First-principles data

Formula, Symmetry, System, Functional, Remark, Surface energy [J/m²]
B2 AlOs (110) surface, -, "outermost layer AlOs, subsurface AlOs", DFT (r2SCAN), -, 2.65
γ-MnS (11-20) surface, P6₃mc, "outermost layer MnS, subsurface MnS", DFT (r2SCAN), -, 0.61
chalcopyrite MgGeP₂ (110) surface, -, "outermost layer P, subsurface MgGe", DFT (r2SCAN), -, 0.82
SrPtIn2, Cmcm, "(001) surface, ending in In over SrPt", DFT (r2SCAN), -, 0.97
In₅RhTb (112) surface, P4/mmm, "outermost layer 2 In, subsurface TbRhIn", DFT (r2SCAN), -, 0.91
NbTiAlO₆ (100) surface, P4₂nm, "outermost layer 3 O, subsurface AlTiNb", DFT (r2SCAN), -, 1.10
TbRbSe₂ (0001) surface, R-3m, "outermost layer half a plane of Rb, subsurface Se", r2SCAN+rVV10, "The ionisation energy lies outside the usual range, so it may be wrong", 0.59
Zn₂CsHP₂O₈ (010) surface, Cmce, "outermost layer half a plane of CsH, subsurface O", DFT (r2SCAN), -, 0.38
Ni₉Mg₂Ca (0001) surface, R-3m, "outermost layer half a plane of Ni, subsurface Mg", DFT (r2SCAN), -, 1.88
Os₂NdSi₂ (101) surface, I4/mmm, "outermost layer half a plane of Nd, subsurface Os", DFT (r2SCAN), -, 2.51
AlZn₃Nb₂ (01-12) surface, R-3m, "outermost layer half a plane of Zn, subsurface Nb", DFT (r2SCAN), -, 2.34
Ca₅Ge₃ (112) surface, I4/mcm, "outermost layer half a plane of Ca, subsurface Ca", DFT (r2SCAN), -, 0.76